| formula | symmetry | functional | result | measured |
|---|---|---|---|---|
| CoNi4Zn2Si8 | C2/m, No. 12 | DFT (r2SCAN) | density 5.49 g/cm³; energy above competing phases 28 meV/atom; cohesive energy 4.60 eV/atom; states at Fermi level 0.30 per eV per atom | - |
| Ho2HfO2N2 | Pbam, No. 55 | DFT (r2SCAN) | density 10.41 g/cm³; energy above competing phases 92 meV/atom | - |
| ScSbSe | P4/nmm, No. 129 | DFT (r2SCAN) | density 5.58 g/cm³; energy above competing phases 103 meV/atom; cohesive energy 4.27 eV/atom; states at Fermi level 0.40 per eV per atom | - |
| PtZn4 | Im-3m, No. 229 | DFT (r2SCAN) | density 8.11 g/cm³; cohesive energy 2.60 eV/atom; states at Fermi level 0.11 per eV per atom | - |
| Ca3AgHgN3 | I4mm, No. 107 | r2SCAN+rVV10 | density 5.80 g/cm³; energy above competing phases 141 meV/atom; cohesive energy 3.68 eV/atom; states at Fermi level 0.17 per eV per atom | - |
| zinc blende BP | F-43m, No. 216 | r2SCAN+rVV10 | density 2.98 g/cm³; energy above competing phases -305 meV/atom; cohesive energy 5.42 eV/atom | density 2.89 g/cm³, cohesive energy 984 kJ/mol (heats of formation) |
| CaLa3C6 | R3c | DFT (r2SCAN) | density 5.15 g/cm³; energy above competing phases 64 meV/atom; cohesive energy 6.20 eV/atom; states at Fermi level 0.55 per eV per atom | - |
| ordered LiVSe0.5S1.5 | Pmc2_1, No. 26 | r2SCAN+rVV10 | density 3.93 g/cm³; energy above competing phases 41 meV/atom; cohesive energy 4.42 eV/atom | - |
| MgHgS2 | P-4m2 | DFT (r2SCAN) | density 4.95 g/cm³; energy above competing phases 37 meV/atom; cohesive energy 2.94 eV/atom | - |
| Ta2CAs2 | R-3m, No. 166 | rev-vdW-DF2 | density 10.89 g/cm³; energy above competing phases 190 meV/atom; states at Fermi level 0.14 per eV per atom | - |
| Mo2Re2N | R-3m, No. 166 | r2SCAN+rVV10 | density 14.78 g/cm³; energy above competing phases 62 meV/atom; cohesive energy 6.66 eV/atom; states at Fermi level 0.50 per eV per atom | - |
| LiSi11B6 | Cmce | DFT (r2SCAN) | density 2.30 g/cm³; energy above competing phases 59 meV/atom; cohesive energy 5.05 eV/atom | - |
| LaBi3Ge3Se3S9 | Cc, No. 9 | DFT (r2SCAN) | density 5.21 g/cm³; energy above competing phases 41 meV/atom; cohesive energy 3.64 eV/atom | - |
| Li2Nb5Pd | P4mm, No. 99 | DFT (r2SCAN) | density 7.05 g/cm³; energy above competing phases 86 meV/atom; states at Fermi level 0.96 per eV per atom | - |
| TiNi8Ga3 | Pm, No. 6 | DFT (r2SCAN) | density 8.74 g/cm³; energy above competing phases 31 meV/atom; cohesive energy 4.57 eV/atom; states at Fermi level 0.53 per eV per atom | - |
| hexagonal Dy2O3 | - | DFT (r2SCAN) | density 9.19 g/cm³; energy above competing phases 46 meV/atom | Dy2O3 (Ia-3): density 8.16 g/cm³ |
| CaAuSn | F-43m, No. 216 | DFT (r2SCAN) | density 7.57 g/cm³; energy above competing phases 85 meV/atom; cohesive energy 3.62 eV/atom; states at Fermi level 0.69 per eV per atom | - |
| Ca2SnSiO4I2 | P-1 | DFT (r2SCAN) | density 4.08 g/cm³; energy above competing phases 31 meV/atom; cohesive energy 5.05 eV/atom | - |
| Zn5Ga6O14 | P-1, No. 2 | DFT (r2SCAN) | density 6.30 g/cm³; energy above competing phases 69 meV/atom; cohesive energy 4.45 eV/atom | - |
| ordered Mg0.25Hg0.25Zn0.5Se | I-42m, No. 121 | r2SCAN+rVV10 | density 5.62 g/cm³; energy above competing phases 29 meV/atom; cohesive energy 2.91 eV/atom | - |
| ordered Hf0.75Zr0.25C | Pm-3m, No. 221 | DFT (r2SCAN) | density 11.08 g/cm³; energy above competing phases 4 meV/atom; cohesive energy 7.97 eV/atom; states at Fermi level 0.12 per eV per atom | - |
| ordered In0.75Al0.25N | I-42m, No. 121 | r2SCAN+rVV10 | density 6.34 g/cm³; energy above competing phases 33 meV/atom; cohesive energy 4.36 eV/atom | - |
| Y4Be4Al3Si | P-6m2, No. 187 | DFT (r2SCAN) | density 3.68 g/cm³; energy above competing phases 101 meV/atom; cohesive energy 4.30 eV/atom; states at Fermi level 0.62 per eV per atom | - |
| V3WS6 | P6_322, No. 182 | r2SCAN+rVV10 | density 5.35 g/cm³; energy above competing phases 97 meV/atom; cohesive energy 5.27 eV/atom | - |
| LiGe | Cmcm, No. 63 | rev-vdW-DF2 | density 3.87 g/cm³; states at Fermi level 0.22 per eV per atom | LiGe (I41/a): density 3.75 g/cm³ |
| Li2TlAl | F-43m, No. 216 | DFT (r2SCAN) | density 5.67 g/cm³; energy above competing phases 43 meV/atom; cohesive energy 2.39 eV/atom; states at Fermi level 0.12 per eV per atom | - |
| Nb6GeSb | Pm-3, No. 200 | DFT (r2SCAN) | density 8.79 g/cm³; energy above competing phases 40 meV/atom; cohesive energy 5.96 eV/atom; states at Fermi level 1.23 per eV per atom | - |
| MnPtSi | F-43m, No. 216 | DFT (r2SCAN) | density 9.34 g/cm³; energy above competing phases 117 meV/atom; cohesive energy 5.08 eV/atom; states at Fermi level 0.46 per eV per atom | - |
| TiGeAs | P4/nmm, No. 129 | DFT (PBEsol) | density 6.69 g/cm³; energy above competing phases 32 meV/atom; states at Fermi level 0.37 per eV per atom | - |
| Ti2B2N | R-3m | DFT (r2SCAN) | density 4.88 g/cm³; cohesive energy 6.67 eV/atom; states at Fermi level 0.337 per eV per atom | - |
| PdHfO4 | Imma, No. 74 | DFT (r2SCAN) | density 8.49 g/cm³; energy above competing phases 63 meV/atom; cohesive energy 5.70 eV/atom | - |
| Au4Be3 | R-3m | DFT (r2SCAN) | density 13.85 g/cm³; cohesive energy 3.68 eV/atom; states at Fermi level 0.299 per eV per atom | - |